Simulation summary

ordered Cs0.5Rb1.5PdH4 (No. 81) by SCAN -> mean electron mass 1.00 m_e
FeAsO4 (No. 5), neutral interstitial As, 24-atom simulation cell by hybrid DFT (HSE06) -> calculated widest gap near the Fermi level 1.590 eV, calculated gap between filled and empty levels 0.953 eV, net spin moment of the cell 1 μB, largest spin moment on one atom 3.937 μB